DFT results

beta-Si3N4 (P63/m), C on Si's site next to C on Si's site, net spin 1 μB at charge +1 and 0 μB at charge 0, in a metastable form at charge 0
functional: HISS
remark: the pair isn't bound at some charges; such values missed their lab check
relaxation energy (charge +1, from the geometry of charge 0): 1.06 eV
Huang Rhys factor (charge +1, from the geometry of charge 0): 12
effective phonon energy (charge +1, along the +1/0 configuration coordinate): 85 meV
relaxation energy (charge 0, from the geometry of charge +1): 1.08 eV
Huang Rhys factor (charge 0, from the geometry of charge +1): 11
effective phonon energy (charge 0, along the +1/0 configuration coordinate): 94 meV